We ran LDA on neutral hydrogen in an interstitial position in Ca6AuAg (I4/mmm, No. 139) (calculated in a cell of 32 atoms) and found that its near-Fermi-level density of states (DOS, window half-width ≈ 0.4 eV) is 0.854 states/eV per atom.